{"compound": "gas-phase dissociation Rh(acac)(C4H6)⁺ → Rh(acac) + 1,3-C4H6⁺", "system": "acac: acetylacetonato, ligand: butadiene", "method": "ωB97M-V//ωB97X-D3(BJ)", "remark": "not checked against measurements; a ground state's spin is unsure; spin-contaminated", "dissociation energy at 0 K [eV]": 4.45}
{"compound": "gas-phase cleavage of the parent ion WSCl3⁺ into the fragment ion WSCl2⁺ and atomic Cl", "method": "ωB97M-V//ωB97X-D3(BJ)", "remark": "not checked against measurements", "dissociation energy at 0 K [eV]": 4.30}